According to ωB97M-V//ωB97X-D3(BJ), the gas-phase dissociation YCl2(SH)⁺ → YCl2⁺ + SH (remark: not checked against measurements) has a fragmentation energy at 0 K of 1.24 eV.